First-principles data

(10-10) 180° domain wall in wurtzite AgI, zigzag inversion domain wall, IDB* model by r²SCAN+rVV10 (remark: not checked against measurements; small changes of the gap are unreliable) → calculated bandgap (of a single domain, on the supercell's k-mesh) 1.79 eV, calculated bandgap (with the walls, on the supercell's k-mesh) 1.71 eV, VBM energy measured from the VBM of a single domain -0.05 eV, CBM relative to the single-domain CBM -0.13 eV